DFT (PBEsol) run on Pt3Bi2S2 [I213] finished: bulk modulus = 82 GPa
r2SCAN+rVV10 run on CuMnInSe3 [Cm, monoclinic] finished: bulk modulus = 61 GPa
r2SCAN meta-GGA run on Sr5Ni2Bi [I4/mcm, tetragonal] finished: bulk modulus = 28 GPa
r2SCAN+rVV10 run on Ag2Ga2Te3Se [C2, monoclinic] finished: bulk modulus = 52 GPa
r2SCAN meta-GGA run on LiCa3In [Cmcm, orthorhombic] finished: bulk modulus = 25 GPa
r2SCAN+rVV10 run on RbZnBr3 [Cmc2_1, orthorhombic] finished: bulk modulus = 13 GPa
r2SCAN meta-GGA run on Ag2CdSnTe3S [Cm] finished: bulk modulus = 44 GPa
r2SCAN meta-GGA run on Sc2SiSe [R-3m, rhombohedral] finished: bulk modulus = 79 GPa
r2SCAN+rVV10 run on Ba3Pt4Bi4 [Immm, orthorhombic] finished: bulk modulus = 69 GPa
r2SCAN meta-GGA run on InAl2P3 [Cmc21] finished: bulk modulus = 83 GPa
r2SCAN meta-GGA run on LiRa3Ti5Ta3O21 [Cmc2_1, orthorhombic] finished: bulk modulus = 158 GPa
r2SCAN meta-GGA run on LaFeRhGe2 [I-4m2] finished: bulk modulus = 111 GPa